Simulation summary

1. chalcopyrite MgSiAs2: DFT (PBE) volume 24.1 Å³ per atom
2. HfZr2Se6 (R-3), sheet, 3 layers: DFT-LDA ionization energy 5.80 eV
3. cerium rhodium arsenide (CeRhAs) (Pnma, no. 62), (010) surface plane, film thickness 4.3 Å: PET-OMat-S+D3(BJ) (machine-learned potential) surface energy 1.44 J/m²
4. Fe3Co2 intermetallic (Fmmm, no. 69): DFT (r2SCAN) density of states within about 0.2 eV of the Fermi level 0.612 states/eV per atom, spin polarisation near the Fermi level -58.02 %, largest spin moment on one atom 2.679 μB
5. TiMoAl4 intermetallic (C2/m, no. 12): PET-OMAD-S (machine-learned potential) lowest optical phonon at the zone centre (negative if imaginary) 134.4 cm⁻¹
6. ordered Cd0.5Zn0.5S (R3m, no. 160), (11-20) surface plane, film thickness 4.0 Å: WC (remark: doubtful: it includes the strain energy of another functional's geometry) surface energy 0.40 J/m²
7. Ga6PAs5 (P3m1, no. 156): DFT-LDA lattice constant a 3.942 Å, lattice constant c 19.30 Å
8. ordered Ta2Se0.5S0.5 (P4mm, no. 99), Te_S, 1 of 4 replaced: DFT (PBEsol) substitution energy 1.34 eV